First-principles data

When the (001) facet of CuSrO4 [#2] (t_film = 18.4 Å) is calculated with PBEsol+DMFT, the largest screened d-shell local moment in the paramagnetic phase is 0.024 μB, the largest unscreened (instantaneous) d-shell local moment is 0.818 μB and the m*/m_band is 1.010.